* amorphous In-Ga-O with In:Ga = 1:5, Ga atom (bonded to 5 O; 3.42 Å from the defect) at an O vacancy holding one H (charge -1; as H on metal; the missing O was bonded to 3 Ga; nearest metals Ga at 1.7 Å, Ga at 1.8 Å, Ga at 2.2 Å, In at 3.2 Å and Ga at 3.4 Å): r2SCAN (remark: not checked against measurements; a learned potential made the glass; metals trap two of the electrons, and in HSE06 such forms are almost never as stable as charge +1; without the cell's charged background, about 0.2 eV higher per unit of positive charge; with the core hole its sign may differ) initial-state Ga 1s core-level binding energy shift relative to the Ga average in the defect-free film 0.24 eV, initial-state Ga 1s core-level binding energy shift relative to the same atom in the defect-free structure 0.12 eV
* amorphous Ga-Zn-O with Ga:Zn = 5:1, Ga atom (bonded to 4 O; 3.01 Å from the defect) at interstitial H (charge -1; as a hydroxyl; nearest metals Ga at 2.4 Å, Ga at 2.5 Å, Ga at 2.9 Å, Ga at 3.0 Å and Ga at 3.2 Å): r2SCAN (remark: not checked against measurements; a learned potential made the glass; metals trap two of the electrons; includes a lasting rearrangement of the glass; without the cell's charged background, about 0.2 eV higher per unit of positive charge; with the core hole its sign may differ) initial-state Ga 1s core-level binding energy shift relative to the Ga average in the defect-free film -0.04 eV, initial-state Ga 1s core-level binding energy shift relative to the same atom in the defect-free structure -0.10 eV
* amorphous Ga-Zn-O with Ga:Zn = 2:1, Ga atom (bonded to 5 O; to 4 O without the defect; 2.72 Å from the defect) at interstitial H (charge -1; as a hydroxyl; nearest metals Ga at 2.5 Å, Zn at 2.6 Å, Ga at 2.7 Å, Zn at 2.7 Å and Zn at 2.9 Å): r2SCAN (remark: not checked against measurements; a learned potential made the glass; metals trap two of the electrons; includes a lasting rearrangement of the glass; without the cell's charged background, about 0.2 eV higher per unit of positive charge; with the core hole its sign may differ) initial-state Ga 1s core-level binding energy shift relative to the Ga average in the defect-free film -0.04 eV, initial-state Ga 1s core-level binding energy shift relative to the same atom in the defect-free structure -0.34 eV